First-principles data

compound  space group  theory  result
NaAg$_{4}$Br$_{6}$ (sodium silver bromide)  Amm2, orthorhombic  r²SCAN+rVV10  average QTAIM charge of Na 0.86 e; average QTAIM charge of Ag 0.57 e; average QTAIM charge of Br -0.52 e
SrNiGe2Si  I4mm  DFT-r2SCAN  average QTAIM charge of Sr 1.36 e; average QTAIM charge of Ni -0.48 e; average QTAIM charge of Ge -0.28 e; average QTAIM charge of Si -0.33 e
In$_{6}$PtSi$_{2}$O$_{9}$  Fm$\bar{3}$m, cubic  DFT-r2SCAN  average QTAIM charge of Pt -1.37 e; average QTAIM charge of In 1.41 e; average QTAIM charge of Si 3.30 e; average QTAIM charge of O -1.52 e
Sc$_{6}$CAs$_{2}$  P2$_{1}$/c, monoclinic  DFT-r2SCAN  average QTAIM charge of Sc 1.16 e; average QTAIM charge of C -2.42 e; average QTAIM charge of As -2.28 e
LiAcUO5  C2/c  DFT-r2SCAN  average QTAIM charge of Li 0.90 e; average QTAIM charge of Ac 2.34 e; average QTAIM charge of U 2.96 e; average QTAIM charge of O -1.24 e
BaCuVTe$_{3}$ (barium copper vanadium telluride)  Cmcm, orthorhombic  r²SCAN+rVV10  average QTAIM charge of Ba 1.37 e; average QTAIM charge of Cu 0.18 e; average QTAIM charge of V 1.20 e; average QTAIM charge of Te -0.92 e
ZnCoF$_{4}$ (zinc cobalt fluoride)  P2$_{1}$/c, monoclinic  r²SCAN+U  average QTAIM charge of Zn 1.53 e; average QTAIM charge of Co 1.56 e; average QTAIM charge of F -0.77 e
delta-Ni$_{3}$Sb  -  DFT-r2SCAN  average QTAIM charge of Ni -0.10 e; average QTAIM charge of Sb 0.29 e